Computed values

crystal	symmetry	method	real part of the refractive index	birefringence	experiment
BaLaCuS$_3$	Cmcm	r²SCAN, of the electrons alone	2.430	0.186	-
AlRhV$_2$O$_8$	Cm	r²SCAN, of the electrons alone, at long wavelengths	2.753	0.407	-
KIO3	Pna21	r²SCAN, of the electrons alone, at long wavelengths	1.782	0.063	KIO3 (monoclinic): refractive index = 1.828 (single crystal, at 589 nm, middle principal value)
CsTlO$_2$	R$\bar{3}$m	r²SCAN, of the electrons alone, at long wavelengths	2.262	0.268	-